Calculated properties

RhTi in Pmma by HSEsol → density of states within about 0.4 eV of the Fermi level 0.627 states/eV per atom